First-principles data

| crystal | space group | case | method | result |
|---|---|---|---|---|
| NbSi3C4 | P3m1 | - | r²SCAN | cell length a 3.133 Å; cell parameter along the c axis 10.63 Å |
| Ti3Pb intermetallic | P63/mmc | Mg_Pb center, biaxial ε_∥ = +1.2% on (0001), 16.7% Mg | PBEsol | cell length a 5.974 Å; cell parameter along the c axis 4.695 Å; ⟨d_NN⟩ (dopant site, 12-fold coordination) 2.941 Å; relative change in mean atomic volume -0.196 % |
| Li4OI2 | I4/mmm | - | PBE+D3(BJ) | cell length a 4.032 Å; cell parameter along the c axis 14.83 Å; D_calc 4.100 g/cm^3; average nearest-neighbor distance ⟨d_NN⟩ 2.194 Å; mean interlayer distance 7.415 Å |
| hafnium zirconium sulfide (HfZrS4) | P-3m1 | P_S center (site 3 of 4), 1 of 24 replaced | PBE+D3(BJ) | cell length a 3.613 Å; cell parameter along the c axis 22.72 Å; ⟨d_NN⟩ (dopant site, 3-fold coordination) 2.573 Å; relative change in mean atomic volume -1.087 % |